First-principles data

r2SCAN gives stannite-type copper magnesium tin sulfide a lowest optical phonon frequency at Γ (imaginary shown as negative) of 75.88 cm⁻¹.
LDA+SOC gives cobalt distannide (CoSn₂) [I4/mcm] (uniaxial strain ε = -3% along [110]) an average DOS within approximately ±0.2 eV of the Fermi level of 0.523 states/eV per atom.
LDA gives RuTaAs [F-43m] (remark: doubtful) an ε_∞ (isotropic average) of 20.06 and a mean long-wavelength refractive index of 4.479.
PET-OMat-S (machine-learned potential) predicts that Cd₄Se₂STe [Pm] (remark: without LO-TO splitting) has an ω_max(Γ) of 239 cm⁻¹.
r2SCAN predicts that Mg₄PbSeTe₄ [I4/mmm] (external pressure of 4 GPa) (remark: doubtful) has a static dielectric constant ε_0 of 26.
DD-PBE0 predicts that HfGe₃O₈ [P2/m] (at the lattice parameters of HfTi₃O₈) has a calculated band gap of 3.1 eV.
optB88-vdW gives ScAcTeO₆ [P312] a V/N of 15 Å3/atom.
HSE06 predicts that KNS₃ [R3m] has a lowest optical phonon frequency at Γ (imaginary shown as negative) of 42.82 cm⁻¹.
HSE06+D3(BJ) gives aluminum monosulfide (AlS) [C2/m] a highest Γ-point phonon frequency of the simulation cell of 519.9 cm⁻¹.
LDA predicts that Zn₂HgTe₃ [Imm2] (remark: doubtful: it includes the strain energy of another functional's geometry) has a ΔE_f of -0.3 eV per atom.
HSE06 gives HgCdMg₂Te₄ [P3m1] (-1% (0001) biaxial strain) an out-of-plane strain ε_⊥ for the (0001) orientation of 0.777 %.
HSE06 gives PdAg₅ [R32] a V/N of 17 Å3/atom.
PBEsol gives In₅ScN₆ [P3m1] (remark: doubtful: the gap is so narrow that the bands may be inverted) a conduction-band effective mass of 0.07 mₑ.
RPA@r²SCAN gives argutite (germanium dioxide) an energy relative to the Pa-3 phase of -237.2 meV/atom.
PBEsol+SOC gives CuNiCo [P4mm] a total magnetic moment per atom of 0.7 Bohr magnetons per atom.
PBEsol predicts that KLi2CuO2 [I4/mmm] (remark: doubtful) has a harmonic mean of the directional hole effective masses of 2.232 mₑ.
PBEsol+SOC predicts that K₂H₂S [C2/c] has a bulk modulus K of 20 GPa.
PET-OMAD-S (machine-learned potential) gives Lu₃LaS₄TeSe [P1] a shear sound speed (polycrystalline) of 1.769 km/s and a θ_D from the mean sound velocity of 193.6 K.
PBEsol gives pyrochlore V₂Lu₂O₇ [Fd-3m] (external pressure of 9 GPa) a total magnetic moment per atom of 0.2 Bohr magnetons per atom. In the lab, V2Lu2O7 (pyrochlore, Fd-3m) at ambient pressure shows a saturation moment per atom of 0.169 μB (4.2 K).
PET-MAD-S 1.6 (machine-learned potential) predicts that CuYTeS [Cm] has a Hill shear modulus of 30.51 GPa, a Hill Young's modulus E_H of 79.14 GPa, a highest Γ-point phonon frequency of the simulation cell of 302.7 cm⁻¹, an enthalpy of mixing ΔH_mix from the P3m1 end members YCuS₂ and YCuTe₂ of 30.87 meV/atom, a ν (Hill average) of 0.297 and a longitudinal sound velocity v_l (polycrystalline) of 4.430 km/s.
PBEsol gives ordered Hg₀.₅Zn₀.₅S [I-42d] (external pressure of 4.5 GPa) (remark: without LO-TO splitting) an ω_max(Γ) of 352 cm⁻¹.
PBEsol gives HfAl₂ZnO₆ [R3] a bulk modulus K of 193 GPa.
HSE06 predicts that AlNiCrTi [F-43m] has a calculated band gap of 0.2 eV.
PBEsol gives BaSr2Sc3Sn3H3 [R32] a bulk modulus K of 48 GPa.